Simulation summary

r²SCAN+rVV10 run on Pd3TiSe4 in P-43m, cubic finished: bulk modulus = 33 GPa
r2SCAN run on Y2Ni3Ge2 in C2/m, monoclinic finished: bulk modulus = 117 GPa
r2SCAN run on SrCaPd5Ge2 in P4/mmm, tetragonal finished: bulk modulus = 92 GPa
r2SCAN run on hexagonal Pd2As finished: bulk modulus = 153 GPa
r²SCAN+rVV10 run on Sr4GeP4 in P-43n finished: bulk modulus = 53 GPa
r2SCAN run on NbPtZn in Immm, orthorhombic finished: bulk modulus = 202 GPa
r2SCAN run on LaYNi2Ga2 in P-3m1, trigonal finished: bulk modulus = 84 GPa
r2SCAN run on CaMg2Au in Cmcm finished: bulk modulus = 47 GPa